Computed values

## amorphous Na₂O/BaO-doped SiO₂ (11.1 mol% Na₂O and 6.7 mol% BaO)
r²SCAN with HSE06's shift results
remark: a learned potential made the glass
calculated Tauc gap: 6.21 eV
n (λ = 633 nm): 1.504

## amorphous Al₂O₃-HfO₂-TiO₂-Sc₂O₃ (34.2 mol% TiO₂, 22.4 mol% Al₂O₃ and 9.2 mol% Sc₂O₃, balance HfO₂)
r²SCAN with HSE06's shift results
remark: a learned potential made the glass
calculated Tauc gap: 4.39 eV
n (λ = 633 nm): 2.053

## amorphous Al₀.₆₄Y₀.₁₉La₀.₁₇O₀.₆N₀.₆
r²SCAN+rVV10 results
remark: a learned potential made the glass
density: 4.290 g/cm^3
Young's modulus: 139 GPa
cation coordination number (mean): 4.79
mean bond distance: 2.120 Å
formation energy: -2.41 eV/atom

## amorphous Sn₀.₈In₀.₁₅Ga₀.₀₅O₁.₉
r2SCAN meta-GGA results
remark: a learned potential made the glass
zero-frequency dielectric constant: 15.4

## amorphous Si₀.₆₁Al₀.₃₉O₀.₈₇N₀.₆₃
r²SCAN with HSE06's shift results
remark: a learned potential made the glass
calculated Tauc gap: 5.18 eV
n (λ = 633 nm): 1.785

## amorphous SiO₂-Bi₂O₃-La₂O₃ (27.3 mol% Bi₂O₃ and 16.5 mol% La₂O₃, balance SiO₂)
r²SCAN with HSE06's shift results
remark: a learned potential made the glass
calculated Tauc gap: 3.96 eV
n (λ = 633 nm): 1.997

## amorphous HfO₂-TiO₂-SrO (24 mol% TiO₂ and 6 mol% SrO, balance HfO₂)
r²SCAN with HSE06's shift results
remark: a learned potential made the glass
calculated Tauc gap: 4.47 eV
n (λ = 633 nm): 2.151

## amorphous Ge38Sb29Se33
r²SCAN+rVV10 results
remark: a learned potential made the glass
density: 5.320 g/cm^3
Young's modulus: 34.7 GPa
average atomic coordination: 3.11
mean bond distance: 2.598 Å
formation energy: -0.0182 eV/atom